Computed values

Compound  Symmetry  Theory  Result
Y4AuPSe2  P2/m  r²SCAN  total DOS at the Fermi energy calculated with SOC 0.49 per eV per atom
NpCm2N4  Pbam  HSE  calculated energy band gap 0.8 eV